Calculated properties

- aluminum gallium oxide (AlGaO3) [R3c, no. 161], (11-20) plane strained biaxially by +1%: PBE+D3 E_strain 2.409 meV per atom, average in-plane stress (tensile positive) 3.979 GPa
- pyrochlore yttrium hafnate [Fd-3m, no. 227], +2% strain applied along the [001] axis: PBE E_strain 4.134 meV per atom, axial stress under uniaxial loading (tensile positive) 5.171 GPa
- In3AlN4 [R3m], +0.8% biaxial strain in the (0001) plane: CHGNet 0.3.0+D3(BJ) (machine-learned potential) E_strain 1.078 meV per atom, average in-plane stress (tensile positive) 1.308 GPa
- indium phosphide, -1.5% strain applied along the [110] axis: r2SCAN+D3(BJ) E_strain 1.763 meV per atom, axial stress under uniaxial loading (tensile positive) -1.448 GPa
- intermetallic TiTaNbAl9 [Fmm2, no. 42], strained +1.5% in shear between [001] and [010]: SevenNet-0 (machine-learned potential) E_strain 0.275 meV per atom, shear stress σ_s 0.370 GPa
- cotunnite-type CaH2 [Pnma], -0.8% biaxial strain in the (010) plane: PBE E_strain 0.486 meV per atom, average in-plane stress (tensile positive) -0.819 GPa
- C1 Ge4 Sn3 [P3m1, no. 156], (10-10) plane strained biaxially by -0.75%: GFN1-xTB (tight binding) (remark: doubtful: the cells may differ in a second way, such as a distortion that only some of them made, so their differences needn't come from the stated change) E_strain -0.967 meV per atom, average in-plane stress (tensile positive) -1.084 GPa
- Co3 Se1 Sn2 Te1 [R3m, no. 160], (10-10) plane strained biaxially by -1.5%: PET-OMat-S (machine-learned potential) E_strain 3.995 meV per atom, average in-plane stress (tensile positive) -2.450 GPa
- ordered In0.25Ga0.75N [P63mc, no. 186], strained +1.12% in shear between [1-100] and [0001]: PET-OMat-S (machine-learned potential) E_strain 0.421 meV per atom, shear stress σ_s 0.910 GPa
- SnSi3 [P-3m1], -1.5% biaxial strain in the (10-10) plane: RPBE E_strain 5.355 meV per atom, average in-plane stress (tensile positive) -2.420 GPa
- thorium nickel germanide (ThNi2Ge2) [I4/mmm, no. 139], +1.5% (001) biaxial strain, out-of-plane dimension fixed: SevenNet-l3i5 (machine-learned potential) E_strain 7.093 meV per atom, average in-plane stress (tensile positive) 4.292 GPa
- lithium hexafluoroaurate [R-3, no. 148], +1.6% (0001) biaxial strain, out-of-plane dimension fixed: PBEsol E_strain 0.605 meV per atom, average in-plane stress (tensile positive) 0.485 GPa
- W4SSe7 [P3m1], +2.4% biaxial strain in the (0001) plane: PET-MAD-S 1.6+D3(BJ) (machine-learned potential) E_strain 16.83 meV per atom, average in-plane stress (tensile positive) 5.277 GPa
- barium zirconium titanium oxide (Ba3ZrTi2O9) [Amm2, no. 38], +3% (100) biaxial strain, out-of-plane dimension fixed: rigid-ion Morse (force field) (remark: doubtful) E_strain 26.18 meV per atom, average in-plane stress (tensile positive) 8.957 GPa
- Ge1 Ni1 Pt3 Si3 [Pm, no. 6], +3% strain along [001], no Poisson relaxation: PET-OMat-S (machine-learned potential) E_strain 8.999 meV per atom, axial stress under uniaxial loading (tensile positive) 6.104 GPa
- MgCuZn [Imma], +2% uniaxial strain along [100]: SevenNet-0 (machine-learned potential) E_strain 0.959 meV per atom, axial stress under uniaxial loading (tensile positive) 0.983 GPa
- YAH (yttrium orthoaluminate), +4.5% (11-20) biaxial strain, out-of-plane dimension fixed: vdW-DF-C09 E_strain 55.40 meV per atom, average in-plane stress (tensile positive) 15.16 GPa
- ordered Sn0.25Ge0.125Si0.625 [Cm, no. 8], +1.6% strain applied along the [001] axis: PBEsol E_strain 1.607 meV per atom, axial stress under uniaxial loading (tensile positive) 1.431 GPa
- wurtzite aluminum arsenide [P63mc, no. 186], +3% (0001) biaxial strain, out-of-plane dimension fixed: LDA E_strain 21.61 meV per atom, average in-plane stress (tensile positive) 4.900 GPa
- titanium tungsten oxide (TiWO5) [Pmc21, no. 26], (001) plane strained biaxially by -2%: PET-OMAD-S (machine-learned potential) E_strain 1.901 meV per atom, average in-plane stress (tensile positive) -0.982 GPa
- intermetallic Co3Ag [Pmmm, no. 47], (001) plane strained biaxially by +3%: PBEsol (remark: doubtful) E_strain 18.59 meV per atom
- Ba1 Bi1 Na1 O6 Zr1 [F-43m, no. 216], +1% (001) biaxial strain, out-of-plane dimension fixed: PET-OMat-S (machine-learned potential) E_strain 2.984 meV per atom, average in-plane stress (tensile positive) 3.106 GPa
- Ti2VCN2 [C2/m], -0.5% biaxial strain in the (100) plane: CHGNet 0.3.0 (machine-learned potential) E_strain 0.406 meV per atom, average in-plane stress (tensile positive) -1.331 GPa
- tin platinum sulfide (SnPtS4) [P2/m, no. 10], (100) plane strained biaxially by -1%: PET-OMat-S+D3(BJ) (machine-learned potential) E_strain 2.185 meV per atom, average in-plane stress (tensile positive) -1.788 GPa
- rhodochrosite (MnCO3) [R-3c], +3% shear strain between [0001] and [11-20]: SevenNet-0 (machine-learned potential) (remark: not the ground state) E_strain 0.908 meV per atom, shear stress σ_s 0.902 GPa
- indium gallium aluminum phosphide (InGaAlP3) [P3m1, no. 156], -1.5% strain applied along the [1-100] axis: GFN1-xTB (tight binding) E_strain 1.464 meV per atom, axial stress under uniaxial loading (tensile positive) -1.361 GPa
- intermetallic Mn3Ga [Pm-3n, no. 223], +0.5% strain applied along the [111] axis: PET-OMat-S (machine-learned potential) E_strain 0.204 meV per atom, axial stress under uniaxial loading (tensile positive) 1.147 GPa
- hafnium tin platinum selenide (HfSnPtSe6) [P3m1, no. 156], +2% strain applied along the [1-100] axis: PBE+D3(BJ) E_strain 2.914 meV per atom, axial stress under uniaxial loading (tensile positive) 2.040 GPa
- ordered Ga0.5Al1.5O3 [R3, no. 146], strained +4.5% in shear between [1-100] and [11-20]: PBE E_strain 7.709 meV per atom, shear stress σ_s 6.033 GPa
- In6 Ir1 O8 Si2 [Fm-3m, no. 225], (001) plane strained biaxially by -3.6%: PBEsol E_strain 15.55 meV per atom, average in-plane stress (tensile positive) -4.813 GPa
- wurtzite CdTe [P63mc], +0.75% shear strain between [0001] and [1-100]: PET-OMat-S (machine-learned potential) E_strain 0.051 meV per atom, shear stress σ_s 0.071 GPa
- potassium manganese phosphide (KMnP) [P4/nmm, no. 129], (001) plane strained biaxially by -1.5%: PET-OMat-S (machine-learned potential) (remark: not the ground state) E_strain 2.049 meV per atom, average in-plane stress (tensile positive) -0.824 GPa